First-principles data

tetragonal CoIr2Ni in I-4m2 by DFT-PBEsol -> lowest optical phonon at the zone centre (negative if imaginary) 155.8 cm⁻¹
trigonal BeS4Te2Zn5 in P3m1 by DFT-r2SCAN -> lowest optical phonon at the zone centre (negative if imaginary) 36.18 cm⁻¹, mean lattice thermal conductivity at 300 K 14.68 W/(m K), lattice thermal conductivity across the c axis at 300 K 17.27 W/(m K), mean lattice thermal conductivity at 300 K with a single isotope of each element 15.46 W/(m K)
orthorhombic CuGeNO in Pmc2_1 by DFT-r2SCAN -> volume 13.2 Å³ per atom
trigonal CMoNTi in P-3m1 by DFT-HSE06 -> theoretical band gap 0.00 eV